Computed values

Crystal; System; Method; Remark; 0 K thermochemical limit for the reaction [eV]
the gas-phase dissociative electron attachment e⁻ + AuCl(CO) → Au(CO) + Cl⁻; -; r2SCAN-D4//ωB97X-D3(BJ); not checked against measurements; 1.11
gas-phase ion-pair formation e⁻ + GeCl2(NHMe2) → GeCl(NHMe2)⁺ + Cl⁻ + e⁻; -; PBE0-D3(BJ)//ωB97X-D3(BJ); not checked against measurements; 6.71
the gas-phase dissociative electron attachment e⁻ + IrH2Cl → IrHCl + H⁻; -; B2GP-PLYP-D3(BJ)//ωB97X-D3(BJ); not checked against measurements; 2.57
gas-phase dissociative ionization e⁻ + InCl2(NEt2) → InCl(NEt2) + Cl⁺ + 2 e⁻; -; ωB97M-V//ωB97X-D3(BJ); not checked against measurements; 16.70
dissociative (e,2e) ionization of gas-phase Rh(SiH3)(CO)4 to CO⁺ and neutral Rh(SiH3)(CO)3; -; PBE0-D3(BJ)//ωB97X-D3(BJ); not checked against measurements; 14.83
gas-phase dissociative electron attachment e⁻ + TiCl2(NMe2) → TiCl(NMe2) + Cl⁻; -; PBE0-D3(BJ)//ωB97X-D3(BJ); not checked against measurements; 1.33
the gas-phase dissociative electron attachment e⁻ + WHF2 → WHF⁻ + F; -; ωB97M-V//ωB97X-D3(BJ); "not checked against measurements; a ground state's spin is unsure"; 4.64
gas-phase dissociative ionization e⁻ + dioxane → C4H7O2 (SMILES [CH]1COCCO1) + H⁺ + 2 e⁻; parent molecule: 1,4-dioxane; PBE0-D3(BJ)//ωB97X-D3(BJ); -; 17.55